Computed values

We ran revTPSS on Al1 Ga4 N8 Sc1 Y2 (P3m1) (remark: doubtful: it includes the strain energy of another functional's geometry) and found that its enthalpy of formation is -0.85 eV/atom.